At the DFT-r2SCAN level, the (110) surface of Pt4Cu [I4/m] (12.9 Å film) shows a surface formation energy of 2.3 J/m2.

According to HISS+SOC, tetragonal NbTa2(1 0 0) surface [I4/mmm] (11.5 Å film) (remark: doubtful: it includes the strain energy of another functional's geometry) has a surface formation energy of 2.7 J/m2.

According to DFT-r2SCAN, rhombohedral AgCuF6(11-20) surface [R-3] (7.9 Å film) has a surface formation energy of 0.7 J/m2.

According to DFT-r2SCAN, tetragonal Ga2MgSrZn(1 0 0) surface [I-4m2] (6.5 Å film) has a surface formation energy of 1.0 J/m2.

At the PET-OMAD-S (machine-learned potential) level, orthorhombic Ga2Mg4Sr(1 0 0) surface [Cmmm] (9.0 Å film) shows a surface formation energy of 0.8 J/m2.

According to WC, cubic CaF6In(0 0 1) surface [Fm-3m] (17.2 Å film) (remark: doubtful: it includes the strain energy of another functional's geometry) has a surface formation energy of 0.2 J/m2.

According to SG4, orthorhombic Mo2Nb3W(0 0 1) surface [Imma] (13.6 Å film) (remark: doubtful: it includes the strain energy of another functional's geometry) has a surface formation energy of 3.1 J/m2.

According to MACE-MPA-0+D3(BJ) (machine-learned potential), the (010) surface of Cs2SrZn2Se4 [C2/m] (8.5 Å film) has a surface formation energy of 0.6 J/m2.

At the PET-OMat-S (machine-learned potential) level, orthorhombic CuPt2(0 0 1) surface [Cmcm] (3.9 Å film) shows a surface formation energy of 1.8 J/m2.

At the MACE-MPA-0 (machine-learned potential) level, hexagonal Al5Si(10-10) surface [P-62m] (16.9 Å film) shows a surface formation energy of 0.9 J/m2.

At the SevenNet-l3i5 (machine-learned potential) level, rhombohedral Ni(0001) surface [R-3m] (12.0 Å film) shows a surface formation energy of 1.9 J/m2. Experimentally, Ni (Fm-3m) has a mean surface energy of 2.28 J/m² (solid-vapor surface).

According to DFT-HSE06, tetragonal Fe2Ge2Y(1 0 0) surface [I4/mmm] (7.9 Å film) (remark: doubtful: it includes the strain energy of another functional's geometry) has a surface formation energy of 0.6 J/m2.

According to BLYP, hexagonal Ge2IrLa3Sn3(10-10) surface [P-62m] (6.6 Å film) (remark: doubtful: it includes the strain energy of another functional's geometry) has a surface formation energy of 0.4 J/m2.

At the DFT-r2SCAN level, orthorhombic BiInMg2(1 0 0) surface [Pmmn] (8.0 Å film) shows a surface formation energy of 0.3 J/m2.

According to DFT-HSE06, monoclinic Cd2SSe4Zn3(1 0 0) surface [C2] (4.6 Å film) has a surface formation energy of 0.6 J/m2.

At the DFT-r2SCAN level, tetragonal BNbV(1 0 0) surface [I4/mmm] (9.9 Å film) shows a surface formation energy of 3.4 J/m2.